First-principles data

compound	symmetry	system	functional	result
Ag2GeTe3	Imm2	-	PET-OMat-S (machine-learned potential)	average volume per atom 32.3 Å³ per atom
ScZrIr2 intermetallic	P4/mmm	-	HSE06	average volume per atom 17.1 Å³ per atom
barium magnesium silver silicide BaMgAg2Si	I-4m2	-	HISS	theoretical Eg 0.00 eV
magnesium cadmium selenide MgCd2Se3	Cmc21	+2% biaxial strain in the (001) plane	WC	lowest optical phonon frequency at Γ (imaginary shown as negative) 36.08 1/cm
RuNi2Cu intermetallic	P-6m2	+1% biaxial strain in the (11-20) plane, other dimensions held	PET-OMat-S (machine-learned potential)	lowest optical phonon frequency at Γ (imaginary shown as negative) 85.40 1/cm
Sn6SSeTe4	P3m1	-	LDA	formation energy per atom -0.29 eV/atom
NiCu2Sn	Amm2	-	AM05	DOS near EF (about ±0.2 eV) 0.440 states/eV per atom
LaAgSSe	R-3m	-	r2SCAN	average volume per atom 25.6 Å³ per atom